Computed values

As1 In1 (F-43m), strained along the (111) plane normal, no lateral cell relaxation | HSE06 on r2SCAN geometries (remark: not checked against measurements) | uniaxial-strain theoretical strength σth (estimated at the strain of the r²SCAN stress peak): 9.95 GPa
RuSi (Pm-3m), in uniaxial strain normal to (100), lateral lattice held | DFT-r2SCAN (remark: not checked against measurements; run without spin, though a magnetic state lies lower at the highest stress; in r2SCAN an instability sets in before the peak) | theoretical strength in uniaxial strain, taken at the first true-stress peak: 48.6 GPa | ε_eng at peak tensile stress: 42 % | ideal strength divided by the uniaxial-strain modulus: 0.090
Ga1 Sb1 (F-43m), strained along the (110) plane normal, no lateral cell relaxation | RPBE (remark: not checked against measurements) | theoretical strength in uniaxial strain, taken at the first true-stress peak: 8.20 GPa | ε_eng at peak tensile stress: 24 %
C1 W1 (P-6m2), WC structure, strained along the (0001) normal, in-plane lattice vectors fixed | DFT-PBEsol (remark: not checked against measurements; in r2SCAN an instability sets in before the peak) | theoretical strength in uniaxial strain, taken at the first true-stress peak: 110.0 GPa | ε_eng at peak tensile stress: 27 %
Al1 Ti1 (P4/mmm), L1_0 structure, deformed only along the normal to (110), lattice in the plane held | DFT-PBEsol (remark: not checked against measurements; in r2SCAN an instability sets in before the peak) | theoretical strength in uniaxial strain, taken at the first true-stress peak: 20.3 GPa | ε_eng at peak tensile stress: 24 %